{"compound": "monoclinic Pd6Ag3AuSn2", "space_group": "Cm", "method": "MACE-MPA-0 (machine-learned potential)", "incompressibility [GPa]": 118}
{"compound": "tetragonal In2CdF4", "space_group": "I4/mmm", "method": "vdW-DF-cx", "incompressibility [GPa]": 33}
{"compound": "orthorhombic V6Ga2C", "space_group": "Immm", "method": "PET-OMat-S (machine-learned potential)", "remark": "doubtful: the cell is unstable against strain in DFT", "incompressibility [GPa]": 184}
{"compound": "tetragonal Al2CO", "space_group": "P-4m2", "method": "MACE-MPA-0 (machine-learned potential)", "incompressibility [GPa]": 174}
{"compound": "Mg3Nb2O8", "space_group": "C2/m", "method": "MACE-MPA-0 (machine-learned potential)", "incompressibility [GPa]": 104}
{"compound": "rhombohedral InAl3NSb3", "space_group": "R3m", "method": "HSE", "remark": "doubtful: the cell is unstable against strain in DFT", "incompressibility [GPa]": 66}
{"compound": "tetragonal Ge6MoWCo4", "space_group": "I4/mmm", "method": "GGA-PBEsol", "incompressibility [GPa]": 194}
{"compound": "tetragonal PtCuAg2", "space_group": "P4mm", "method": "MACE-MPA-0 (machine-learned potential)", "incompressibility [GPa]": 116}